Computed values

Compound, Symmetry, Case, Method, Result
CSi7, I-42m, -, PET-MAD-S 1.6 (machine-learned potential), average volume per atom 17 Å^3/atom
Cu4TiTe4, "I-42m, tetragonal", at 8 GPa, DFT-r2SCAN, static relative permittivity 13
CoCuAl2, "Pmc21, orthorhombic", -, DFT-PBEsol, elastic Debye temperature θ_D 455.0 K
Cd3Hg2S4Te, "Imm2, orthorhombic", at 2 GPa, Stillinger-Weber (force field), softest optical mode frequency at q = 0 (negative if unstable) 44.55 cm⁻¹
ZnSnF6 (zinc hexafluorostannate), "R-3, rhombohedral", -, DFT-r2SCAN, calculated minimum direct energy gap 3.043 eV
MgYScHfO6, "R3, rhombohedral", -, vdW-DF2, calculated bandgap energy 4.4 eV
NaCu3S2, "P-3m1, trigonal", -, DFT-PBEsol, "single-crystal elastic constant C13 16.12 GPa; single-crystal elastic constant C33 25.57 GPa; single-crystal elastic constant C44 12.53 GPa; ν_H 0.289; speed of sound (longitudinal, polycrystalline) 3.308 km/s; aggregate shear-wave velocity V_S 1.801 km/s"
LaZnSi, "P4/nmm, tetragonal", on the lattice of LaZnAl, DFT-r2SCAN, mean density of states in a window of roughly ±0.2 eV centred on E_F 0.794 states/eV per atom; orientationally averaged unscreened plasma frequency 3.726 eV; in-plane Drude plasma frequency 4.297 eV; c-axis unscreened plasma energy 2.174 eV; directionally averaged resistivity–mean free path product 15.87 10⁻¹⁶ Ω m²; (ρλ)_ab 12.72 10⁻¹⁶ Ω m²